| formula | space group | case | method | remark | result |
|---|---|---|---|---|---|
| monoclinic HfO2 | P21/c | Li on Hf's site, net spin 0 μB at charge -1 and 1 μB at charge -2, in a metastable form at charge -2 | HISS + one-dimensional multiphonon theory with HSE06 coupling | one charge is never the lowest (negative U); one vibration describes it poorly; the host also self-traps holes; other routes probably dominate; such values missed their lab check badly, and real capture can be far faster | hole capture cross-section σp at 300 K via direct multiphonon emission, defect charge q = -2 before capture 5.8e-24 cm² |
| gas-phase dissociative electron attachment e⁻ + Et2S → CH3CH2SCH2CH2⁻ (as loosely held pieces) + H | - | parent molecule: diethyl sulfide | B2GP-PLYP-D3(BJ)//ωB97X-D3(BJ) | not checked against measurements | minimum energy thermochemically required for the reaction at 0 K 2.47 eV |
| Cu | Fm3̄m | Cl_Cu-H_i pair, 108-site supercell, pair separation 3.11 Å, 3 common host neighbors, H coordinated by 6 Cu | r²SCAN | - | relaxation volume difference ΔΩ_rel (pair minus sum of isolated defects) 0.3 Å³; maximum host-atom displacement 0.12 Å; net Bader charge of chlorine -0.61 e; minimum Cl-Cu distance 2.52 Å; displacement of Cl from the ideal lattice site 0.13 Å; net Bader charge of hydrogen -0.29 e |
| fluorinated (1̄11)-oriented slab of monoclinic ZrO₂ with 18.0 × 10¹⁴ fluorine atoms per cm² | - | ligand transfer F* + GeCl4 → Cl* + GeFCl3, which hands Cl to a top Zr atom (originally bonded to 5 F and 3 O), A = 1.33 nm² per surface cell | ωB97M-V//r2SCAN+rVV10 | not checked against measurements; the starting site has a lower form; the surface is metastable, as it has a lower form | reactant adsorption energy before reaction (negative means binding) -0.52 eV; reaction energy from the separated reactants to the separated products 0.50 eV; reaction energy to the adsorbed products, referenced to the separated reactants, excluding desorption 0.18 eV; E_des of the gaseous product 0.31 eV |
| clean Ir(111) surface | - | F atom (bonded to Ir of the surface; one of 2 alike) of reacted NF3 (split into FN (on Ir) and 2 × F (on Ir)), surface coverage 0.98 nm⁻² | r2SCAN on r2SCAN+rVV10 geometries | other products may be lower | initial-state Bader charge of F (no core hole) -0.57 e; final-state Bader charge of F, including the core-hole charge 0.01 e; adsorbate Bader electron gain in the core-hole state (overstates charge transfer) 0.52 |
| gas-phase reaction Sn(NHMe)4 → SnH(NHMe)3 + HN=CH2 | - | - | transition-state theory on r2SCAN-D4//PBE0-D3(BJ) | not checked against measurements | log10 k_uni (s⁻¹) in the high-pressure limit at 200 °C -10.2; log10 k_uni (s⁻¹) in the high-pressure limit at 300 °C -6.1; log10 k_uni (s⁻¹) in the high-pressure limit at 400 °C -3.2 |
| amorphous In-Zn mixed oxide with a molar In-to-Zn ratio of 5:1 | - | O atom (bonded to 4 In; 3.19 Å from the defect) at interstitial H (charge -1; as a hydroxyl; nearest metals In at 2.5 Å, In at 2.6 Å, In at 2.6 Å, In at 2.7 Å and In at 3.0 Å) | r²SCAN | such values missed their lab check; a learned potential made the glass; it may ionize in a larger cell; metals trap two of the electrons, and in HSE06 such forms are almost never as stable as charge +1; includes a lasting rearrangement of the glass | C_Q (e²qQ/h) of ¹⁷O 2.53 MHz; quadrupolar asymmetry 0.56 |
| amorphous Al₂O₃ surface with an OH density of 7.2 nm⁻² | - | reaction O-[C3H9Si]* + Mo(NtBu)2(NMe2)2 → O-Mo(NtBu)2(NMe2)* + [C3H9Si]NMe2 (Mo(NtBu)2(NMe2)2 = bis(tert-butylimido)bis(dimethylamido)molybdenum) at a full inhibitor layer of (dimethylamino)trimethylsilane (bound by SiMe3(NMe2) + H* → SiC3H9* + C2H7N; 2.7 per nm²), slab cell with a surface area of 1.11 nm² | r2SCAN+rVV10 | one patch of a glass that a learned potential made; the slab has a lower form | Bader atomic charge of the O atom taking part in the reaction, at the transition state -1.64 e; Bader atomic charge of the Si atom taking part in the reaction, at the transition state 2.98 e; Bader atomic charge of the Mo atom taking part in the reaction, at the transition state 2.27 e; Bader atomic charge of the N atom taking part in the reaction, at the transition state -1.19 e |
| an O vacancy with added N near the interface of amorphous SiO2 on amorphous InGaZnO4 (model 2) | - | 2.3 Å into the amorphous InGaZnO4 from interface 1 | r²SCAN | one site in one model; the defect moves or rebonds away from this site; an unsure charge correction; a lower structure may be missing; includes a wider rearrangement of the stack; not checked against measurements | dissociation energy for release of a free N atom, defect charge q = +2 in both initial and final states 1.72 eV; binding energy of N relative to a free N atom (positive if bound), Fermi level at the VBM of amorphous InGaZnO₄ 1.72 eV; binding energy Eb referenced to an isolated N atom, positive for a bound state, for the Fermi level at the middle of the amorphous InGaZnO₄ band gap 1.79 eV |
| amorphous InGaZnO4 | - | Zn atom (bonded to 4 O; 2.69 Å from the defect) at an O vacancy (charge 0; the missing O was bonded to 1 Ga and 3 Zn; nearest metals Ga at 1.5 Å, Zn at 1.5 Å, Zn at 2.6 Å, Zn at 2.7 Å and Ga at 3.6 Å) | LAK on r2SCAN geometries | such values missed their lab check; a learned potential made the glass; the sign means little, as η is near 1 | QCC C_Q for Zn-67 28.3 MHz |
| atomic oxygen adsorbed on the Rh(111) surface at a cyclopentadienyl precoverage of 1.9 nm⁻² | - | lateral cell area: 1.57 nm² | rev-vdW-DF2 | this method missed its lab check on clean surfaces | formation energy relative to H₂O(g) and H₂(g) 0.19 eV |
| bare W(110) | - | ordered monolayer of the thiol C12H23F3S (R-SH → RS* + ½ H2, R = 12,12,12-trifluorododecyl), 3.54 molecules per nm², 1 per cell | optB88-vdW on rev-vdW-DF2 geometries | not checked against measurements; noisy by about 0.05 eV | substrate work function before coating 5.06 eV |
| W₂N (tungsten nitride) | I4₁/amd | tungsten-site tantalum | r²SCAN | not checked against measurements; the host's order may not be its lowest; the ideal crystal is unstable in this method | heat of solution of tantalum (references: bulk Ta and bulk W) -1.52 eV |
| 4H-SiC | P6₃mc | carbon-site zirconium, polytype 4H, site C(k), defect charge +2, Zr off-site after relaxation | r²SCAN | - | off-centre shift of zirconium relative to the lattice site 0.96 Å |
| perovskite SrTiO₃ with 1 Sr replaced by La and 1 Ti by Al in a supercell of 4 formula units | - | most stable configuration considered, (110) epilayer with 0% biaxial strain, P1 symmetry, pseudocubic axes ordered so that a ≤ b, one domain, fixed cell, 0 K | r2SCAN+rVV10 with PBEsol's Born charges and ε∞ | this method missed its lab check; a very soft mode makes the permittivity uncertain normal to the film; for one orientation of the dopants; the cell is polar, so this may be a frozen ferroelectric's response; its symmetry isn't settled; omits the quantum motion that keeps real SrTiO3 non-polar | average static permittivity ⟨εs⟩ 137; static k value in the film thickness direction 185; a-axis static dielectric constant 99.1; static permittivity in the b direction 259; static dielectric tensor component εcc 54.0 |
| gas-phase dissociative ionization e⁻ + SeMe(NHMe) → Se(NHMe) + CH3⁺ + 2 e⁻ | - | - | B2GP-PLYP-D3(BJ)//ωB97X-D3(BJ) | not checked against measurements | minimum energy thermochemically required for the reaction at 0 K 11.96 eV |
| amorphous InGaZnO_x (In/Ga/Zn molar ratio 1/2/1) | - | In atom (bonded to 5 O; 3.67 Å from the defect) at an O vacancy (charge +2; the missing O was bonded to 1 Ga and 3 Zn; nearest metals Zn at 2.2 Å, Zn at 2.4 Å, Ga at 2.7 Å, Zn at 2.9 Å and In at 3.5 Å) | HSE06 on r2SCAN geometries | such values missed their lab check, which had only other elements; a learned potential made the glass | C_Q(¹¹⁵In) -142 MHz |
| reaction Al(C2H5)2(hfac)* → Al(C2H5)(hfac)* + C2H5* on Al-terminated θ-CuAl2(001) | - | hfac: hexafluoroacetylacetonate | harmonic transition-state theory on RPBE//rev-vdW-DF2 | the barrier may be too low, as DFT didn't follow the whole path | log10(kf/s⁻¹) at 200 °C 7.0; log10(kf/s⁻¹) at 300 °C 8.0; log10(kf/s⁻¹) at 400 °C 8.7; log10 kb (s⁻¹ per site, unit coverages) at 300 °C 2.1; base-10 logarithm of the reactive sticking coefficient at 300 °C -7.7 |
| amorphous organosilicate dielectric (SiCOH) averaging 0.33 methyl groups per silicon atom (simulated as Si₃₀C₁₀O₅₅H₃₀) | - | reaction Si-O + HF → Si-F + H-O of one molecule with one Si-O bond, at one Si–O–Si linkage of 124°, 1.64 Å breaking bond selected for a low-energy saddle point, target Si bonded to 3 O and 1 C, leaving O to 2 Si | rev-vdW-DF2 on r2SCAN+rVV10 geometries | not checked against measurements; the glass is a bond-switching model | E(pre-reaction complex) − E(empty glass) − E(free molecule) -0.36 eV |
| gas-phase reaction Se(iPr)2 → Se(iPr) + iPr | - | - | a collision-limit estimate on PBE0-D3(BJ) | not checked against measurements | log₁₀ of the upper-bound high-pressure-limit rate coefficient in s⁻¹ at 200 °C -7.4; log₁₀ of the upper-bound high-pressure-limit rate coefficient in s⁻¹ at 300 °C -2.5; log₁₀ of the upper-bound high-pressure-limit rate coefficient in s⁻¹ at 400 °C 0.9 |
| regular C-C bond with added 2 F near the interface of SiO2 on the polar faces of 4H-SiC (model 4) | - | 1.1 Å into the 4H-SiC from its (0001) silicon-face interface with SiO₂ (interface 1) | HSE | one site in one model; the passivant doesn't stay bonded at the defect; not checked against measurements | binding energy (positive if bound) relative to 2 separate atoms of interstitial F 7.2 Å into the 4H-SiC (Fermi level at the CBM of 4H-SiC) 4.89 eV |
| the second transition state in the aqueous cleavage of the Si-O bond of SiH(SiH3)2-OH (a cluster model of silicon) by HF | - | 3 further explicit waters, etchant at 1 mol/L, associative path; at this point: Si-O breaks and 2 H transfers | ωB97M-V/SMD//B3LYP-D4 | - | Wiberg bond index (WBI) for the Si-O bond to the departing group 0.45; IAO atomic charge at the Si centre 0.77 e; q_IAO(leaving O) -0.85 e |
| Si(100)-(2×1), with one OH and one H on each dimer, and every OH on the same side of the row | - | etch step (*Si)2(*SiH)Si(OH) + HF(g) + H2O(g) → (*Si)2(*SiH)SiF + H2O(g) + H2O(g) (HF replacing OH, with H2O as the proton's relay), 1.18 nm² cell | r2SCAN+rVV10 | this method missed its lab check on barriers; a higher saddle may lie on the way | activation barrier relative to the adsorbed state 0.72 eV; transition-state energy relative to the separated reactants -0.77 eV; reverse activation energy from the adsorbed products 0.41 eV; overall barrier including desorption (largest rise from any state to a later one) 1.14 eV |
| the gas-phase dissociative ionization e⁻ + ZnCl(OPh) → ZnCl + OPh⁺ + 2 e⁻ | - | - | r2SCAN-D4//ωB97X-D3(BJ) | not checked against measurements | minimum energy thermochemically required for the reaction at 0 K 11.51 eV |
| hexagonal wurtzite Al₀.₇₅Sc₀.₂₅N(0001) slab between the Zr-terminated (111) surfaces of two ZrN electrodes shorted together | - | 8 cation layers thick, ordered alloy with minority cations in zigzag chains, rock-salt ZrN strained to match the film, abrupt interfaces, single domain | r2SCAN+rVV10 | the same calculation in HSE06 missed its lab check; a band edge is near the Fermi level in r2SCAN+rVV10, so carriers may spill into the film | electron Schottky barrier height with polarization pointing away from the interface 0.26 eV; Φn (P pointing toward the interface) 1.47 eV; hole injection barrier at the electrode from which the polarization points away 3.98 eV; EF − EV at the interface that the polarisation points towards 2.77 eV |
| Ge | Fd3̄m | Ge-site Ti at the (111) ISF, charge state 0, relative to its bulk site | HSE06 on r2SCAN geometries (VASP) | not checked against measurements | E_site at d = 0.4 Å from the fault center (hexagonal layer) -0.149 eV; E_site at d = 2.9 Å from the fault center (hexagonal layer) -0.110 eV |
| gaseous CdBr | - | name: cadmium monobromide | PBE0-D3(BJ)//ωB97X-D3(BJ) | not checked against measurements | VIE 8.51 eV; IP_ad 8.45 eV; electron affinity (vertical) 2.02 eV; adiabatic electron affinity (EA_a) 2.29 eV; vertical electron detachment energy of the anion 2.58 eV |
| post-reaction complex for the gas-phase ligand metathesis WO₂Cl₂ + Zn(C₂H₅)₂ → WO₂(C₂H₅)Cl + Zn(C₂H₅)Cl | - | total electron spin 0 | ωB97M-V//ωB97X-D3(BJ) | not checked against measurements | enthalpy at 298 K with respect to the infinitely separated reactants -114.6 kJ/mol |
| wurtzite AlN | P63mc | Al on N's site, charge 0, spin 1, about C3v symmetry, nucleus: N with 4 Al at 1.85 to 1.90 Å, 3.1 Å from the atom with the most spin, mean of 3 alike | HSE | - | p-projected spin magnetization within the atom's PAW sphere 0.009 electrons |
| Cu₂O(100) with 5.6 bridging OH per 100 Å² (model for the native oxide on copper) | - | reaction O-H* + MoCl5 → O-MoCl4* + HCl, 1.43 nm² slab cell, gas phase at 10 Pa | transition-state theory on rev-vdW-DF2//r2SCAN+rVV10 | not checked against measurements | Arrhenius activation energy of the gaseous product's desorption step, 250 °C 0.30 eV; log10 of the desorption rate constant of the gaseous product in s⁻¹ at 250 °C 12.8 |
| alpha-quartz SiO2 | P3221 | C on O's site, charge +1, spin 1/2, about C1 symmetry, nucleus: Si with 4 O at 1.59 to 1.67 Å, 2.84 Å from the atom with the most spin | r2SCAN on HSE06 geometries | this charge is never the stable one | Voronoi spin population of the atom 0.008 electrons |
| the reaction (Cp)* → CHCHCHCHCH* on Si-terminated hexagonal MoSi2(10-11) | - | - | optB88-vdW//rev-vdW-DF2 | the same calculation in rev-vdW-DF2 missed its lab check | forward activation barrier from the adsorbed reactant 1.05 eV |